Simulation summary

At the PBE+D3(BJ) level, W3MoS4Se4 (P3m1) (-2.4% uniaxial strain along [1-100]) shows a calculated E_g^dir of 1.333 eV.
According to HSE06 hybrid DFT, Ca₂ZrTiO₆ (Fm3̄m, No. 225) has a calculated band gap of 4.1 eV.
At the WC level, CdBe₂N₂ (P3̄m1, No. 164) (with the lattice vectors of MgBe₂N₂) shows a calculated band gap of 2.8 eV.
According to r2SCAN meta-GGA, HgMg3S2Se2 (P3m1) (-1% biaxial strain in the (11-20) plane) has a calculated band gap of 1.5 eV.
According to MACE-MPA-0 (machine-learned potential), Ga₂PSb (R3m, No. 160) (P = 8 GPa) has a V/N of 23 Å3/atom.
According to PBE+D3, zinc tin nitride (P4̄m2, No. 115) has an elastic stiffness c44 of 92.98 GPa, a Poisson's ratio from the Hill-averaged bulk and shear moduli of 0.281, a polycrystalline longitudinal sound velocity of 5.851 km/s, a polycrystalline transverse sound velocity of 3.228 km/s and a Debye temperature (elastic) of 444.9 K.
According to GGA-PBEsol, Cu₂GaAlO₄ (Pnnm, No. 58) (-4.5% (001) biaxial strain, out-of-plane dimension fixed) has a total energy per atom referenced to zero strain of 77.51 meV per atom and a direction-averaged in-plane stress σ_ip (positive for tension) of -29.03 GPa.
At the revTPSS level, TiNbCo₄Al₂ (P4/mmm, No. 123) (remark: doubtful: it includes the strain energy of another functional's geometry) shows a ΔE_f of -0.5 eV/atom.